Calculated properties

We ran r²SCAN on a (001)-oriented monoclinic Ta2NiP surface in P21/m, monoclinic (terminated by Ta over P) and found that its surface energy is 2.93 J/m².
When the (10-10) surface of TiCrC in P-62m (ending in Ti over C) is calculated with r²SCAN, the surface energy is 2.38 J/m².
When the (010) surface of Y2AgSe in Cmcm (ending in Se over Y) is calculated with r²SCAN, the surface energy is 0.58 J/m².
When the (100) surface of Pr2Ni2Cd in P4/mbm (ending in Pr over Ni) is calculated with r²SCAN, the surface energy is 1.20 J/m².
We ran r²SCAN on a (01-12)-oriented rhombohedral Rb2SrCr2O8 surface in R-3m, rhombohedral (terminated by O over Rb) and found that its surface energy is 0.36 J/m².
We ran r²SCAN on a (123)-oriented orthorhombic Tl2Fe3S4 surface in Ibam, orthorhombic (terminated by 2 Fe over Fe) and found that its surface energy is 0.43 J/m².
When a (10-11)-oriented trigonal CaIr2P2 surface in P3221, trigonal (terminated by half a layer of Ir over P) is calculated with r²SCAN, the surface energy is 1.41 J/m².
We ran r²SCAN on a (11-20)-oriented rhombohedral Mg3Rh4Sb surface in R-3m, rhombohedral (terminated by Mg3Rh4Sb over Mg3Rh4Sb) and found that its surface energy is 1.63 J/m².